Al2Ti (space group Cmmm), oxygen–vacancy defect pair (O_i–V_Ti), a < b setting | RPBE (remark: not checked against measurements) | formation energy relative to that of O's most stable site (extreme Al-rich limit, where a native defect costs no energy): 0.01 eV | formation energy relative to that of O's most stable site (extreme Ti-rich limit, where a native defect costs no energy): 1.41 eV | formation energy relative to that of O's most stable site (chemical potentials midway between their two extremes): 0.71 eV